Computed values

Hg2ReO5(OH) (Cm)
functional: hybrid DFT (HSE06)
calculated minimum direct band gap: 3.87 eV
calculated SOC-corrected band gap: 3.76 eV
calculated lowest direct energy gap with spin–orbit effects: 3.84 eV

Na3AgNp3S8 (R-3m)
functional: hybrid DFT (HSE06)
calculated minimum direct band gap: 1.38 eV

CsNiUSe3 (Cmcm)
functional: hybrid DFT (HSE06)
calculated minimum direct band gap: 1.64 eV

Cu3PuSe3 (R-3)
functional: hybrid DFT (HSE06)
calculated minimum direct band gap: 1.59 eV